Crystal; Space group; Method; Result
Li2H2SeS; Pma2; r²SCAN+rVV10; V/N 16.6 Å^3/atom
GdNiP; P63/mmc; r2SCAN; bulk elastic modulus 129 GPa